Calculated properties

free-standing (211) slab of antipolar orthorhombic (Pbca) HfO2 with 5 cation layers, indexed on a 10.0 × 5.2 × 5.0 Å cell, with 4 × (O replaced by 2 F) on each face per 89 Å² cell | r²SCAN+rVV10 (remark: not checked against measurements) | avg. bond length of surface O (CN = 3) 2.12 angstrom | mean Bader charge q_B of μ_3-O at the surface -1.29 e | avg. bond length of surface O (CN = 4) 2.17 angstrom | mean Bader charge q_B of μ_4-O at the surface -1.33 e
hydroxylated α-Al2O3(0001) surface bearing 5.1 terminal OH and 5.1 bridging OH per nm², reaction O-H* + ZnEt2 → O-ZnEt* + C2H6 (first ligand exchange), 1.37 nm² cell | r²SCAN+rVV10 | ΔE_ZPE for the forward barrier from the adsorbed state -0.10 eV | change in zero-point energy from the separated reactants to the transition state -0.08 eV | ZPE correction to E_ads (before reaction) 0.03 eV | zero-point contribution to the reaction energy, with reactants and products each at infinite separation 0.02 eV
the second intermediate in the aqueous cleavage of the Si-O bond of SiF3-OSi(OH)3 (a cluster model of SiO2) by F⁻, 2 further explicit waters, etchant at 1 mol/L, associative path; at this point: adduct | ωB97M-V/SMD//B3LYP-D4 | Si-O Wiberg bond order (bond to the leaving group) 0.56 | net atomic charge of the silicon centre from intrinsic atomic orbitals 1.98 e | IAO-derived partial atomic charge on the O being displaced -1.04 e
(2×1) reconstruction of clean Ge(001), band of the wag of SiH2 bonded to Ge and Si (mixed with the twist of SiH2 bonded to Ge and Si; rock of SiH3 bonded to Si; one mode per cell) at the reacting site after the step Si2H6(g) → Si2H5* + H* (at neighbouring atoms of two dimers in one row (bare Ge and bare Ge)), 2.6 nm² cell | r²SCAN+rVV10 (remark: the product may have lower forms) | relative weight of the specified vibration in the band 61 %
B1 MgO, titanium on the magnesium site complexed with hydrogen in an interstitial position (Ti_{Mg}–H_{i}), charge -1, spin 1, about C3v symmetry, nucleus: H with 1 Ti at 1.69 Å and 3 Mg at 1.79 Å, part of the defect, 1.69 Å from the atom with the most spin | DFT-HSE06 | ¹H Fermi contact coupling -22.9 MHz | electron–nuclear dipolar coupling A_dip of ¹H (A∥ = A_iso + 2A_dip) 11.1 MHz | net unpaired spin inside the atomic Voronoi polyhedron 0.056 electrons | site-projected net spin of s character (PAW sphere) -0.011 electrons | p contribution to the site's PAW-sphere spin magnetisation 0.002 electrons
gaseous Mn(SiH3)(CO)5, name: pentacarbonyl(silyl)manganese | B2GP-PLYP-D3(BJ)//ωB97X-D3(BJ) (remark: not checked against measurements; the double hybrid and the other functionals disagree) | IP_vert 9.88 eV | adiabatic ionization potential 9.66 eV
an O vacancy holding one H in amorphous InGaZnO4 of low density (5.24 g/cm³), mean over 3 sites with 2 In + 2 Zn around the site | DFT-HSE06 (remark: a learned potential made the glass; not checked against measurements) | smallest single-jump barrier for metal-bonded H to form a hydroxyl group, charge state +1 1.18 eV
gas-phase reaction SiHCl2N(CH3)2 + HCl → SiCl3N(CH3)2 + H2 | r²SCAN-D4//ωB97X-D3(BJ) | ΔH_rxn at 298 K -86.5 kJ mol⁻¹
Si–O cleavage reaction Si(CH3)2(OH)–OSiH3 + F⁻ + NH4⁺ in water (cluster model of low-k OSG), 3 further explicit waters, etchant at 1 mol/L, its parts already together, associative path | ωB97M-V/SMD//B3LYP-D4 (remark: this method missed its lab check) | electronic energy of the reactant complex relative to the isolated reactants -47.4 kJ mol⁻¹ | relative electronic energy of TS1 (Si–F bond forming, separated reactants = 0) -5.7 kJ mol⁻¹ | E_el(adduct intermediate) − E_el(separated reactants) -14.4 kJ mol⁻¹ | electronic energy of the second transition state (Si–O bond breaking) with respect to the isolated reactants 2.7 kJ mol⁻¹ | E_elec(PC) rel. to isolated reactants -25.9 kJ mol⁻¹
W(110) with no preadsorbed species, band of the symmetric Si-C stretch of CH3 bonded to Si and W (one mode per cell) at the reacting site after the step SiMe3(NMe2) → SiMe3* + NMe2*, 1.1 nm² cell | rev-vdW-DF2 (remark: the product may have lower forms) | bond length averaged over the stretching bonds 1.928 angstrom
NH2/H-terminated GaN(10-10) (one NH2 per surface Ga, one H per surface N), etch step *Ga + *NH + HF(g) + NH3(g) → *Ga-F + *NH-H + NH3(g) (HF splitting its H-F bond over Ga and NH, with NH3 as the proton's relay), 0.99 nm² cell | HSE06-D3(BJ)//r²SCAN+rVV10 (remark: not checked against measurements; a barrierless path may exist; a higher saddle may lie on the way; other bonds change too; the saddle covers only a later part of the step; the saddle covers only part of the step) | back-reaction barrier from an intermediate 0.73 eV
GaP (F-43m) with Zn on 3.12% of the Ga sites (7.7×10²⁰ cm⁻³), periodic array of neutral dopants, at the undoped r2SCAN lattice, no spin-orbit coupling | TASK on r²SCAN geometries (remark: not checked against measurements) | number of free holes contributed by each dopant atom 1
H3O⁺-assisted hydrolysis of Cd(OH)(H2O)2–SH (a cluster mimicking CdS) at the Cd–S bond in water, 3 further explicit waters, etchant at 1 mol/L, hydrolysis | LC-ωPBE-D3(BJ)/SMD//B3LYP-D4 (remark: this method missed its lab check; includes the metal's uptake of water; the metal may hold too few waters) | ΔG_RC relative to isolated reactants (T = 25 °C) -43.7 kJ mol⁻¹ | Gibbs energy of the transition state relative to the separated reactants (2 Cd-O bonds form and Cd-S breaks, 25 °C) 11.7 kJ/mol | G_rel of the product complex (25 °C, reference: infinitely separated reactants) -5.0 kJ mol⁻¹
Mo(110) covered by a half-monolayer O adlayer in threefold hollows, (2×1) periodicity, one impact of a neutral 15 eV Ar atom, incident along the normal, aimed at a point 0.1 Å from the middle of the widest gap between the top atoms, on a line that passes 1.57 Å from Mo 0.1 Å below the top and 1.60 Å from Mo 0.1 Å below the top, slab at 0 K, depths below the host's highest atom, negative above it | r²SCAN molecular dynamics (remark: one trajectory, not a mean) | distance from the projectile to the nearest atom at 1.3 fs 3.80 angstrom | distance from the projectile to the nearest atom at 8.9 fs 3.36 angstrom | distance from the projectile to the nearest atom at 16.6 fs 3.00 angstrom | distance from the projectile to the nearest atom at 24.5 fs 2.54 angstrom | distance from the projectile to the nearest atom at 33.1 fs 2.09 angstrom | distance from the projectile to the nearest atom at 40 fs 1.92 angstrom
interstitial carbon close to the interface of Al2O3 with the (0001) face of 4H-SiC, 0.5 Å into the amorphous Al2O3 from interface 2, the C face, (000-1), of 4H-SiC against Al2O3, bonded to 1 C + 3 Si at charge +2, bonded to 2 Al + 1 C + 1 Si at charge -4, Fermi level at the VBM of 4H-SiC, against graphite | DFT-HSE06 (remark: one site in one model; includes a wider rearrangement of the stack; its depth differs with its charge; not checked against measurements) | formation energy, charge state +2 0.08 eV | formation energy, charge state +1 1.21 eV
zinc-blende GaAs (F-43m), interstitial Ti, charge +2, spin 1, about C3v symmetry, nucleus: Ti with 4 Ga at 2.66 to 2.71 Å and 6 As at 2.79 to 2.87 Å, part of the defect and with the most spin | DD-PBE0 on HSE06 geometries (remark: transition-metal guests' couplings missed their lab check; the orbital term is left out, and may be large) | dipolar hyperfine constant T for ⁴⁷Ti (A∥ = a_iso + 2T) 3.71 MHz
amorphous SiO2 with 4.1 OH/nm², gain peak (mostly the umbrella of CH3 bonded to Si) in the infrared difference spectrum (after less before, reacting groups only, field normal to the surface, 20 cm-1 line width) of the step O-H* + SiMe3(OMe) → O-SiMe2(OMe)* + CH4, 1.5 nm² cell | r²SCAN+rVV10 (remark: not checked against measurements; one small patch, and a learned potential made the glass; the product may have lower forms) | increase in infrared intensity per cell (equivalent single line of the same height) 26 km/mol
180° domain wall on (100) in polar orthorhombic (Pca21) ZrO2, with the tetragonal pattern kept and the polar layers shifted by half a cell, strained across the polar axis by +1.5% along a and 0% along b | HSE06 on r²SCAN+rVV10 geometries (remark: not checked against measurements) | domain wall energy density 236.6 mJ/m²
N vacancy near the interface of SiO2 on Si3N4 (model 2), 6.3 Å into the amorphous Si3N4 from interface 2, at a site bonded to 3 Si | DFT-r2SCAN (remark: one site in one model; the glass itself may hold the carrier; the same calculation in HSE06 missed its lab check) | thermodynamic transition level ε(+2/+1) relative to the valence band maximum of amorphous Si3N4 0.83 eV | thermodynamic transition level ε(+1/0) relative to the valence band maximum of amorphous Si3N4 0.74 eV
gas-phase protolysis MoCp2Cl2 + N2H4 → Mo(NH2NH)CpCl2 + CpH | ωB97X-D3(BJ) | triplet-path TS entropy, step 1 of 2, at 298 K and 1 bar with respect to infinitely separated reactants -171.0 J/(mol K) | zero-point part of the transition-state enthalpy, triplet route, step 1 of 2, relative to infinitely separated reactants -1.7 kJ mol⁻¹
short-circuited TiN(111)/Hf0.5Zr0.5O2(001)/TiN(111) capacitor with a polar Pca2_1 film and N-terminated electrodes, 8 cation planes thick, ordered alloy, rock-salt TiN strained to fit the film, abrupt single-domain model, polarization counted from cubic fluorite, with 1/2 O added and 1/2 H added for each outermost cation at its top interface, at the bottom electrode | LDA on r²SCAN+rVV10 geometries (remark: the same calculation in r2SCAN+rVV10 missed its lab check; an electrode reconstructed; includes any change in the interface's bonding) | change in electron Schottky barrier height on polarization reversal (P away from minus toward the electrode) -2.08 eV
a-InGaO (In:Ga = 3:1), In atom (bonded to 6 O; to 5 O without the defect; 2.52 Å from the defect) at interstitial H (charge +1; as a hydroxyl; nearest metals Ga at 2.5 Å, In at 2.5 Å, Ga at 2.7 Å, In at 2.7 Å and Ga at 3.0 Å) | DFT-r2SCAN (remark: such values missed their lab check, which had only other elements; a learned potential made the glass; includes a lasting rearrangement of the glass) | ¹¹⁵In nuclear quadrupole coupling constant (C_Q) 305 MHz | η_Q 0.18
acid dissociation [Zn(CH2N5)(H2O)5]⁺(aq) ⇌ [Zn(CH2N5)(OH)(H2O)3](aq) + H2O + H⁺(aq), ligand, in any protonation state: 5-aminotetrazolate | r²SCAN-D4/SMD//B3LYP-D4 with no outer waters and a literature proton hydration energy (remark: the same calculation in ωB97M-V/SMD missed its lab check; the method's mean absolute error on like measurements is 4.0 log units) | −log K_a at 25 °C 8.7
bare Si(100), with buckled dimers (p(2×2)), one impact of a neutral 5 eV F atom, incident along the normal, aimed at a point 0.1 Å from the highest Si atom, on a line that passes 0.10 Å from Si at the top and 1.82 Å from Si 1.4 Å below the top, slab at 0 K | r²SCAN+rVV10 on r²SCAN geometries (remark: not checked against measurements; one trajectory, not a mean) | permanent energy change from the F impact (relaxed slab with the F and any ejected species at rest, vs. untouched slab and free projectile) -4.59 eV